1. a-InGaZnO (In:Ga:Zn = 10:1:1), In atom (neighbours O at 2.15, 2.18, 2.20, 2.20, 2.28 and 2.32 Å; nearest metal In at 3.18 Å; 3.63 Å from the defect) at interstitial H (charge +1; as a hydroxyl; nearest metals In at 2.5 Å, In at 2.6 Å, In at 2.6 Å, In at 2.9 Å and In at 3.1 Å): HSE06 on r2SCAN geometries (remark: such values missed their lab check, which had only other elements; a learned potential made the glass; the sign means little, as η is near 1) ¹¹⁵In nuclear quadrupole coupling constant (C_Q) -114 MHz, quadrupolar asymmetry parameter η$_Q$ 0.96